Calculated properties

With SCAN+rVV10, we obtain for triclinic ZnInGa3 (P1, triclinic) a density of states within about 0.4 eV of the Fermi level of 0.332 states/eV per atom. Calculations on orthorhombic MnV4PtC2 (Immm, orthorhombic) with DFT-PBEsol yield a density of states within about 0.4 eV of the Fermi level of 0.636 states/eV per atom, a shear modulus (Hill average) of 136.7 GPa, a Young's modulus (Hill average) of 353.1 GPa, a Poisson's ratio (Hill average) of 0.292, a longitudinal speed of sound in a polycrystal of 7.137 km/s and a transverse speed of sound in a polycrystal of 3.870 km/s. With r2SCAN+SOC, we obtain for a neutral Rh vacancy in Sc3Rh2Ag (P4/mmm) (24-atom cell) a density of states within about 0.4 eV of the Fermi level of 0.664 states/eV per atom. Calculations on a Ga atom occupying an Al lattice site (site 3 of 4) in trigonal NbMoCoAl9 (P312, trigonal) (1/27 substitution) with mBEEF yield a density of states within about 0.4 eV of the Fermi level of 0.572 states/eV per atom. Calculations on a Pd atom occupying a Mn lattice site in Heusler MnCo2Sn (1/8 substitution) with DFT-PBEsol yield a substitution energy of 0.44 eV. With DFT (r2SCAN), we obtain for the (10-10) surface of CoPd (P-3m1) (6.8 Å film) a mean distance to the nearest neighbour of 2.458 Å, a distance between the film's outermost nuclei of 6.486 Å and a shortest distance between two atoms of 2.329 Å. With r2SCAN-L, we obtain for orthorhombic Cu4ZnCdAl2Te8 (Amm2, orthorhombic) (remark: doubtful: it includes the strain energy of another functional's geometry) an energy of mixing from Cu2ZnAlTe4 and Cu2CdAlTe4 in the I-42m structure of 1.965 meV/atom. With mBEEF, we obtain for the (11-20) facet of rhombohedral Hf2GaN (R-3m, rhombohedral) (9.5 Å slab) a calculated band gap of 0.00 eV. With hybrid DFT (HSE06), we obtain for the (0 1 0) facet of orthorhombic Zr2CrN3 (Immm, orthorhombic) (9.0 Å slab) (remark: doubtful) a work function of 2.14 eV. With DFT (r2SCAN), we obtain for a neutral H interstitial in monoclinic Hf6ZrN7 (C2/m, monoclinic) (42-atom simulation cell) a largest shift of a host atom of 0.162 Å. With r2SCAN+D3(BJ), we obtain for a Bi atom occupying a Se lattice site (site 1 of 3) in orthorhombic ordered Cd0.75Hg0.25Se (Pmn2_1, orthorhombic) (1/16 substitution) (remark: doubtful: it includes the strain energy of another functional's geometry) a substitution energy of 2.62 eV. Calculations on a neutral Fe-on-Sn antisite in Hf2Fe3Sn (P63/mmc) (36-atom cell) with DFT-PBEsol yield a density of states within about 0.4 eV of the Fermi level of 0.743 states/eV per atom, a spin polarisation near the Fermi level of -10.90 %, a net spin moment of the cell of 26.21 μB and a largest spin moment on one atom of 1.925 μB. Calculations on the neutral Mg vacancy (site 3 of 5) in tetragonal Mg14InSn (P4/mmm, tetragonal) (32-atom simulation cell) with DFT (r2SCAN) yield a mean outward shift of the defect site's first shell of neighbours of -0.035 Å and a largest shift of a host atom of 0.074 Å. Calculations on the (001) surface of Zr3Al2O (P4132) (3.7 Å film) with r2SCAN+rVV10 yield a work function of 3.43 eV. Calculations on the (1 0 0) facet of orthorhombic RbBaBr3 (Pmmn, orthorhombic) (7.3 Å slab) with DFT (LDA) yield an ionization potential of 5.64 eV. Calculations on a neutral Te-on-Pd antisite (site 1 of 2) in Pd3AuTe8 (C2/m) (36-atom cell) with DFT (r2SCAN) yield a mean outward shift of the defect site's first shell of neighbours of 0.289 Å and a largest shift of a host atom of 0.326 Å. With WC, we obtain for the (11-20) surface of MgHg3S3Se (R3m) (10.4 Å film) (remark: doubtful: it includes the strain energy of another functional's geometry) a surface energy of 0.35 J/m2. With vdW-DF3-opt1, we obtain for a neutral native Ge interstitial in monoclinic Au4GeBi2 (P2_1/m, monoclinic) (supercell size: 28 atoms, reference: pure elements) (remark: doubtful: it includes the strain energy of another functional's geometry) a formation energy of 0.65 eV. With rVV10, we obtain for a 2D form of monoclinic PtSnV2Se8 (C2/m, monoclinic) (N = 2 layers) (remark: doubtful: the cells may differ in a second way, such as a distortion that only some of them made, so their differences needn't come from the stated change) a density of states within about 0.2 eV of the Fermi level of 0.393 states/eV per atom, a spin polarisation near the Fermi level of 84.54 % and a largest spin moment on one atom of 1.076 μB. Calculations on the (11-20) facet of trigonal Mg2NiO3 (P-3m1, trigonal) (6.0 Å slab) with r2SCAN+rVV10 yield a surface energy of 2.53 J/m2. With DFT (r2SCAN), we obtain for LiCu2TaSe2S2 (P2) a bulk modulus of 24 GPa. Calculations on Ca substituting for Mg in wurtzite MgTe (P63mc) (1 in 18) with hybrid DFT (HSE06) yield a calculated widest gap near the Fermi level of 3.334 eV and a calculated gap between filled and empty levels of 3.334 eV. When undoped MgTe (β, wurtzite, P63mc) is measured, the band gap is 3.49 eV (direct). Calculations on a Pb atom occupying a Ga lattice site in tetragonal CaZn2GaSi (I-4m2, tetragonal) (1/5 substitution) with hybrid DFT (HSE06) yield a density of states within about 0.4 eV of the Fermi level of 0.206 states/eV per atom. Calculations on the (1 0 0) facet of tetragonal vanadium(II) oxide (P4/nmm, tetragonal) (9.8 Å slab) with r2SCAN+D3(BJ) yield a density of states within about 0.2 eV of the Fermi level of 0.287 states/eV per atom. With DFT (LDA), we obtain for a (11-20)-oriented film of SrAl (t ≈ 9 Å, outermost Al atoms replaced with Sn) a work function of 3.49 eV. With hybrid DFT (HSE06), we obtain for Er substituting for Dy in DyNi4Cd (F-43m) (1 in 4) (remark: not the ground state) a density of states within about 0.4 eV of the Fermi level of 0.460 states/eV per atom, a spin polarisation near the Fermi level of -33.24 %, a net spin moment of the cell of 23.12 μB and a largest spin moment on one atom of 4.909 μB. With DFT (r2SCAN), we obtain for the (0 0 1) facet of rock salt strontium sulphide (Fm-3m, cubic) (14.9 Å slab) a surface energy of 0.46 J/m2. With DFT (LDA), we obtain for a Sb atom occupying a Cu lattice site in tetragonal Ba2CuZnO4 (P4/mmm, tetragonal) (1/4 substitution) a density of states within about 0.4 eV of the Fermi level of 0.250 states/eV per atom. With HISS, we obtain for the (11-20) facet of trigonal BaIrSbO6 (P312, trigonal) (8.0 Å slab) a magnetic moment of 0.07 μB/atom. Calculations on triclinic Nb3Te2Se4 (P1, triclinic) with DFT (LDA) yield a formation energy of -0.75 eV/atom. Calculations on an As atom occupying a Se lattice site in tetragonal ordered HgS0.5Se0.5 (I-42d, tetragonal) (1/10 substitution) with DFT-PBEsol yield a calculated gap between filled and empty levels of 0.000 eV. Calculations on a neutral Zn-on-Hg antisite in Hg2Zn3S4Se (I-4m2) (30-atom cell, from the pure elements) with r2SCAN+SOC (remark: doubtful: it includes the strain energy of another functional's geometry) yield a formation energy of -1.37 eV.